[DFT (r2SCAN)] HfRuIrAl (space group F-43m), uniaxial strain ∥ [111]: +2%: lowest ω_opt(Γ) (< 0 if imaginary) = 165.8 cm⁻¹
[DFT-PBEsol] Hf3TaO (space group Pm-3m), uniaxial strain ∥ [110]: +1.5%: lowest ω_opt(Γ) (< 0 if imaginary) = 112.5 cm⁻¹